DFT results

r2SCAN+rVV10 predicts that AgInMg2Se4(001) (space group I-42m, no. 121) (terminated by a half layer of Mg, with 2 Se beneath, from the bulk band edges) has a VBM depth below vacuum of 6.96 eV.